1. C (space group Fd-3m), N on C's site next to interstitial C, in its lowest form at each charge: DFT-r2SCAN (−1/0) thermodynamic transition level above the valence band edge 3.49 eV, pressure derivative of the (0/-1) level position above the valence-band maximum 1 meV/GPa, pressure coefficient of EC − ε(0/-1) 4 meV/GPa
2. deprotonation of [Ru(C6H5O2)(H2O)4]²⁺ in water to give [Ru(C6H4O2)(H2O)4]⁺ and H⁺, ligand, in any protonation state: catecholate: r2SCAN-D4/SMD//B3LYP-D4 with 12 explicit outer waters (remark: the same calculation in ωB97M-V/SMD missed its lab check; the method's mean absolute error on like measurements is 2.6 log units) acidity constant pK_a at 25 °C -0.9
3. single Cu_Si defect 4.5 Å beneath the Si-terminated IrSi(011) surface, cell edges b₀ < a₀ < c₀: RPBE on rescaled rev-vdW-DF2 geometries (remark: the same calculation in rev-vdW-DF2 missed its lab check on pure metals) Cu-for-Si substitution energy vs. solid copper and silicon 2.56 eV
4. an extra K atom in amorphous silicon oxycarbide with 9% C and no H, charge +1, mean over cells: HSE06 on r2SCAN geometries (remark: not checked against measurements; the glass is a bond-switching model; a lower path may be missing) Em (10 Å, from lowest-energy site) 0.41 eV
5. reaction SiCl3I(a) → SiCl2I(a) + Cl(a) on PtSi(011), Si termination, b < a < c axis convention: optB88-vdW//rev-vdW-DF2 (remark: not checked against measurements) surface reaction energy ΔE, each adsorbate in its own cell -1.49 eV
6. P2O5-SiO2 glass with an atomic ratio Si:P of 8:1 (model composition Si32P4O74), reaction P-O + H2O → P-OH + H-O of one molecule with one P-O bond, bond with the minimum transition-state energy among those sampled: r2SCAN+rVV10 (remark: barely checked against measurements; the glass is a bond-switching model; probably about 0.2 eV too low, to judge by coupled cluster on molecules; a higher saddle may lie on the way; the H passes by way of another atom) energy barrier relative to the most stable pre-reaction complex at the bond 1.27 eV
7. amorphous In-Ga-O with In:Ga = 3:1, Ga atom (bonded to 4 O; 3.51 Å from the defect) at an O vacancy (charge +2; the missing O was bonded to 3 In; nearest metals In at 2.3 Å, In at 2.5 Å, In at 2.6 Å, In at 2.6 Å and Ga at 3.5 Å): LAK on r2SCAN geometries (remark: such values missed their lab check; a learned potential made the glass) gallium-71 quadrupolar coupling C_Q -17.6 MHz
8. amorphous Ga-Zn-O with Ga:Zn = 1:2, O atom (neighbours Zn at 1.92 Å (which has 3 O), Zn at 1.93 Å (4 O), Zn at 1.96 Å (4 O), Zn at 2.05 Å (5 O); 3.56 Å from the defect) at an O vacancy (charge +1; the missing O was bonded to 1 Ga and 3 Zn; nearest metals Zn at 2.0 Å, Zn at 2.1 Å, Zn at 2.3 Å, Zn at 3.0 Å and Ga at 3.0 Å): LAK on r2SCAN geometries (remark: not checked against measurements; a learned potential made the glass; this form is never the stable one in HSE06) contact hyperfine parameter for O-17 -36.2 MHz, smallest-magnitude principal value of the ¹⁷O hyperfine tensor -27.7 MHz, ¹⁷O hyperfine principal value (intermediate in magnitude) -27.8 MHz, ¹⁷O hyperfine tensor eigenvalue of greatest magnitude -53.0 MHz
9. amorphous SiO2 (low density), one Xe atom: r2SCAN+rVV10 (remark: not checked against measurements; the glass is a bond-switching model; in some cells the top is approximate, as no saddle converged) overall permeation barrier along the optimal minimum-energy path (MEP) through the glass, referenced to the isolated gas species (5-cell median) 0.40 eV, ZPE-corrected Ea for permeation (energy maximum on the lowest-barrier route through the amorphous solid, relative to the free gaseous permeant, median of 5 cells) 0.41 eV, energy barrier for diffusion along the easiest path through the glass (highest point minus lowest-energy site, median of 5 supercells) 0.78 eV, activation energy for diffusion with ZPE correction (peak of the most favourable route through the glass, measured from the lowest-energy site, median across 5 cells) 0.78 eV
10. reaction Ni(acac)* → Ni(CH3C(O)CHC(CH2)O)* + H* on Si-terminated NiSi2(111), acac: acetylacetonate: r2SCAN+rVV10//rev-vdW-DF2 (remark: this method puts whole depositions too far uphill) surface reaction energy ΔE, each adsorbate in its own cell -0.12 eV
11. amorphous La2Si2O7, reaction Si-O + H2O → Si-OH + H-O of one molecule with one Si-O bond, at one 1.59 Å bond picked as typical, with the attacked Si bonded to 4 O, and the leaving O to 1 Si and 2 La at angles of 95° and 119° to the bond: transition-state theory on r2SCAN+rVV10 (remark: not checked against measurements; a learned potential made the glass; other bonds change too; the attacked bond doesn't fully break; no tunnelling or back reaction) log10 of the pre-exponential factor in s⁻¹ at 25 °C, including the zero-point contribution 14.6, log10 of the pre-exponential factor in s⁻¹ at 400 °C, including the zero-point contribution 13.8, log10 of the pre-exponential factor in s⁻¹ at 900 °C, including the zero-point contribution 13.5
12. initially bare Ni(100), after adsorbing 16.7 N per nm², 0.96 nm² cell: r2SCAN+rVV10 (remark: a rebuilt layer, which a real surface needn't reach; its electronic state is in doubt) back bonds broken per computational cell 48
13. the reaction HCOOH* → HCOO* + H* on Mo(110) precovered with 5.3 Br per nm², 1.12 nm² cell: optB88-vdW//rev-vdW-DF2 (remark: not checked against measurements; the layer rearranges into a higher form than its reference, and a lower one may exist) surface reaction energy ΔE, each adsorbate in its own cell -1.12 eV
14. Si(100)-p(2×2) (clean, buckled dimers), surface Si atom (bonded to 3 Si, and to Cl of the adsorbate; 0.3 Å below the adsorbate-free surface's top heavy atom) beside reacted SiMeCl3 (split into CH3Cl2Si (on Si) and Cl (on Si)), adsorbed at a surface density of 0.85 × 10¹⁴ per cm²: PBEsol ΔSCF on r2SCAN+rVV10 geometries (remark: its lab check passed, but had no case like this; other products may be lower) Si 2p3/2 binding energy (referenced to the vacuum level of the adsorbate-free surface, calibrated to one measured line) 105.13 eV, Si 2p3/2 relative binding energy (substrate line set to zero) 0.79 eV
15. silicon carbide (space group P63mc, hexagonal), O_Si at a single Shockley stacking fault (1SSF) of type (4,2) on (0001), 6H polytype, Zhdanov symbol read towards the Si-terminated face, charge state q = 0: HSE06 on r2SCAN geometries (remark: not checked against measurements) ΔE_seg (site adjacent to the fault plane, nearest position, negative = segregation favored) 0.026 eV, segregation energy at the lowest-energy site near the fault (negative = bound) -0.002 eV
16. amorphous Al2O3 with 7.2 OH per 100 Å² of surface, reaction OH* + nPrCOOH → C4H7O2* + H2O (nPrCOOH = butanoic acid), 1.11 nm² supercell, gas pressure 10 Pa: transition-state theory on ωB97M-V//r2SCAN+rVV10 (remark: r2SCAN+rVV10 missed its lab check on sticking probabilities; one patch of a glass that a learned potential made; the slab has a lower form; with estimated vibrations) Arrhenius activation energy of the surface reaction starting from the adsorbed state at 250 °C 0.52 eV, log10(k/s⁻¹) from the adsorbed state at 250 °C 7.8, log10 of the reverse rate constant in s⁻¹ at 250 °C 11.7, log10 of the reactive sticking coefficient at 250 °C 0.0
17. polar dissociation of an isolated AlF3(C2H4) molecule to AlF2(C2H4)⁺ and F⁻ by electron impact: ωB97M-V//ωB97X-D3(BJ) (remark: not checked against measurements) Eth (thermochemical, 0 K) 10.26 eV
18. gaseous ZrCl3, name: zirconium trichloride: r2SCAN-D4//ωB97X-D3(BJ) ionization energy without geometry relaxation 8.00 eV
19. 4-layer stack of BN in Ab Ca Ac Ca stacking, site letters run upward through the stack, cations lowercase and anions uppercase: DFT (LDA) (remark: not checked against measurements) difference in mean electrostatic potential at the atomic sites (layer 2 minus layer 1, counted from the bottom) -128.9 mV, difference in mean electrostatic potential at the atomic sites (layer 3 minus layer 2, counted from the bottom) -2.8 mV, difference in mean electrostatic potential at the atomic sites (layer 4 minus layer 3, counted from the bottom) -17.0 mV
20. N replacing O in the TaN(001) / a-Al2O3 / TaN(001) stack, 2.1 Å from the outermost electrode layer at interface 1, site with 2 Al + 1 Ta nearest neighbours, areal density 8.0×10¹³ cm⁻²: DFT-HSE06 (remark: one site in one model; not checked against measurements) ΔEf at the gate-electrode Fermi level, N2 and O2 molecules as references 2.64 eV
21. free-standing (210) slab of antipolar orthorhombic (Pbca) Hf0.5Zr0.5O2 with 5 cation layers, orientation given in the axes of a 10.0 × 5.2 × 5.1 Å cell, Hf planes alternating with Zr planes, both faces clean: r2SCAN+rVV10 (remark: not checked against measurements) avg. cation Bader charge, cation layer no. 1 from higher-vacuum-level surface 2.58 e, avg. cation Bader charge, cation layer no. 2 from higher-vacuum-level surface 2.66 e, avg. cation Bader charge, cation layer no. 3 from higher-vacuum-level surface 2.67 e, avg. cation Bader charge, cation layer no. 4 from higher-vacuum-level surface 2.65 e, avg. cation Bader charge, cation layer no. 5 from higher-vacuum-level surface 2.58 e
22. substrate-free HfO2 film 6 cation layers thick, cut parallel to the (100) plane of the monoclinic P21/c crystal, NH3 adsorbed on both faces, 1 per 27 Å² on each: r2SCAN on r2SCAN+rVV10 geometries (remark: not checked against measurements; sensitive to the arrangement of H) absolute electrostatic potential energy difference between the vacuum regions on either side of the slab 0.00 eV
23. non-crystalline In–Ga–Zn oxide with [In]:[Ga]:[Zn] = 4:1:1, In atom (neighbours O at 2.12, 2.14, 2.15, 2.19 and 2.21 Å; H at 1.95 Å; nearest metal Ga at 3.09 Å; 1.95 Å from the defect) at an O vacancy holding one H (charge +1; as H on metal; the missing O was bonded to 3 In and 1 Ga; nearest metals In at 2.2 Å, In at 2.3 Å, Zn at 2.8 Å, In at 2.8 Å and Ga at 3.3 Å): LAK on r2SCAN geometries (remark: such values missed their lab check, which had only other elements; a learned potential made the glass) nuclear quadrupole interaction constant C_Q(¹¹⁵In) 66 MHz, η (EFG) 0.59
24. ruthenium thermal ALD on the Ru(0001) surface by alternating Ru(TMM)(CO)3 and HCOOH pulses, doses: 10 Pa for 2 s then 100 Pa for 10 s, with 5 s purges, tmm: trimethylenemethane: a mean-field microkinetic model on optB88-vdW//rev-vdW-DF2 (worse than guessing on published processes) (remark: this model missed its lab check; the model has no sink for the precursor's carbon, so any that stays limits growth; no growth of Ru, with solid C favoured; that may be false, as this functional puts deposition too far uphill) net growth per cycle (GPC) of Ru at 100 °C 0.00 atoms/nm²